Simulation summary

## tetragonal Ta2CrOs (space group P4/mmm)
PET-OMat-S (machine-learned potential) results
lowest optical-branch frequency at the BZ center (negative for an imaginary mode): 106.3 cm⁻¹

## hexagonal U2Zr (space group P6/mmm)
PET-MAD-S 1.6 (machine-learned potential) results
lowest optical-branch frequency at the BZ center (negative for an imaginary mode): 38.95 cm⁻¹

## Fe3Al2Sn (space group P-3m1)
DFT-PBEsol results
lowest optical-branch frequency at the BZ center (negative for an imaginary mode): 158.3 cm⁻¹

## monoclinic C4H11NO2 (space group P2_1/c), at 1.5 GPa
rVV10 results
lowest optical-branch frequency at the BZ center (negative for an imaginary mode): 70.48 cm⁻¹

## orthorhombic NbWRu2Co2 (space group Imm2)
SevenNet-0 (machine-learned potential) results
lowest optical-branch frequency at the BZ center (negative for an imaginary mode): 16.69 cm⁻¹

## Ca2LiGa3Al4 (space group P-4m2)
DFT-HSE06 results
lowest optical-branch frequency at the BZ center (negative for an imaginary mode): 64.52 cm⁻¹

## orthorhombic Y2OsNiGe4 (space group Amm2)
DFT-r2SCAN results
lowest optical-branch frequency at the BZ center (negative for an imaginary mode): 39.00 cm⁻¹

## cubic Na3SbSe4 (space group I-43m)
DFT-PBEsol results
lowest optical-branch frequency at the BZ center (negative for an imaginary mode): 57.64 cm⁻¹
ne − no: 0.000

## trigonal FeSn2C6P6 (space group P-31m)
rVV10 results
lowest optical-branch frequency at the BZ center (negative for an imaginary mode): 19.20 cm⁻¹

## Sc8AsP5Se2 (space group Immm)
SevenNet-l3i5 (machine-learned potential) results
lowest optical-branch frequency at the BZ center (negative for an imaginary mode): 103.7 cm⁻¹

## hexagonal Nb2Cu3Ni (space group P6_3/mmc)
MACE-MPA-0 (machine-learned potential) results
lowest optical-branch frequency at the BZ center (negative for an imaginary mode): 82.23 cm⁻¹

## tetragonal RuAgCo2Al4 (space group I4/mmm)
DFT-HSE06 results
lowest optical-branch frequency at the BZ center (negative for an imaginary mode): 118.8 cm⁻¹

## trigonal Nb3Mn5Co3Zn (space group P3m1)
PET-OMat-S (machine-learned potential) results
lowest optical-branch frequency at the BZ center (negative for an imaginary mode): 99.44 cm⁻¹

## hexagonal ZrPo (space group P6_3/mmc), +1.5% uniaxial strain along [1-100]
DFT-HSE06 results
lowest optical-branch frequency at the BZ center (negative for an imaginary mode): 95.08 cm⁻¹

## tetragonal C4H8I4Sn (space group P-42_1c)
rVV10 results
lowest optical-branch frequency at the BZ center (negative for an imaginary mode): 10.04 cm⁻¹

## trigonal Sc2Sn3N4 (space group P-3m1)
SevenNet-0 (machine-learned potential) results
lowest optical-branch frequency at the BZ center (negative for an imaginary mode): -68.88 cm⁻¹

## cubic CoFe7 (space group Fm-3m)
SevenNet-0 (machine-learned potential) results
lowest optical-branch frequency at the BZ center (negative for an imaginary mode): 49.12 cm⁻¹

## CrPt9Au2 (space group P4/mmm)
DFT-r2SCAN results
remark: doubtful
lowest optical-branch frequency at the BZ center (negative for an imaginary mode): 46.54 cm⁻¹

## trigonal SrBa2As2 (space group P-3m1)
DFT-PBEsol results
lowest optical-branch frequency at the BZ center (negative for an imaginary mode): 69.97 cm⁻¹

## delta-TiH2, +1% uniaxial strain along [110]
DFT (LDA) results
lowest optical-branch frequency at the BZ center (negative for an imaginary mode): 1148 cm⁻¹

## Lu3NiGa2Mg3 (space group P-62m)
PET-OMat-S (machine-learned potential) results
lowest optical-branch frequency at the BZ center (negative for an imaginary mode): 71.04 cm⁻¹

## tetragonal Ni4Cu3 (space group I4/mmm)
DFT-PBEsol results
lowest optical-branch frequency at the BZ center (negative for an imaginary mode): 128.5 cm⁻¹

## orthorhombic Sc2TaN3O (space group Immm)
MACE-MPA-0 (machine-learned potential) results
lowest optical-branch frequency at the BZ center (negative for an imaginary mode): -219.5 cm⁻¹

## orthorhombic ZrCoNiCu (space group Pmmm)
SevenNet-0 (machine-learned potential) results
lowest optical-branch frequency at the BZ center (negative for an imaginary mode): 56.15 cm⁻¹

## Pb4Hf3O10 (space group I4/mmm)
DFT-PBEsol results
lowest optical-branch frequency at the BZ center (negative for an imaginary mode): -102.8 cm⁻¹

## Cd2Hg2STe3 (space group P3m1)
Stillinger-Weber (force field) results
lowest optical-branch frequency at the BZ center (negative for an imaginary mode): 30.49 cm⁻¹

## orthorhombic LiTaS3 (space group Pnma)
DFT-PBEsol results
lowest optical-branch frequency at the BZ center (negative for an imaginary mode): -141.0 cm⁻¹

## tetragonal CaCuZnGe2 (space group I-4m2)
DFT-HSE06 results
lowest optical-branch frequency at the BZ center (negative for an imaginary mode): 62.28 cm⁻¹

## rhombohedral Ge4STe3 (space group R3m)
DFT-PBEsol results
lowest optical-branch frequency at the BZ center (negative for an imaginary mode): 47.18 cm⁻¹

## orthorhombic CaHfN2 (space group Pmmn)
BLYP results
lowest optical-branch frequency at the BZ center (negative for an imaginary mode): -36.93 cm⁻¹

## tetragonal Hg3SeTe2 (space group I-4m2), at 2 GPa
DFT-r2SCAN results
lowest optical-branch frequency at the BZ center (negative for an imaginary mode): 10.01 cm⁻¹

## rhombohedral CAtN (space group R3m)
DFT (LDA) results
lowest optical-branch frequency at the BZ center (negative for an imaginary mode): 173.7 cm⁻¹